Within DFT-HSE06, a neutral Fe vacancy in CaFe2Si2 in I4/mmm (25-atom cell, from the pure elements) (remark: doubtful: it includes the strain energy of another functional's geometry) is found to have a defect formation energy of 1.55 eV.
Within vdW-DF2, the neutral In_i defect in trigonal Al5In3N6P2 in P3m1, no. 156 (64-atom supercell, elemental reference states) (remark: doubtful: it includes the strain energy of another functional's geometry) is found to have a defect formation energy of 7.24 eV.
The neutral P_Al defect (site 1 of 5) in orthorhombic Al4AsP3 in Amm2, no. 38 (32-atom supercell, elemental reference states) was studied in r2SCAN+D4 (remark: doubtful: it includes the strain energy of another functional's geometry), where its defect formation energy equals 3.44 eV.
The neutral P_Ag defect in hexagonal AgCa2P3Zn2 in P63/mmc, no. 194 (48-atom supercell, elemental reference states) was studied in DFT-r2SCAN, where its defect formation energy equals 1.12 eV.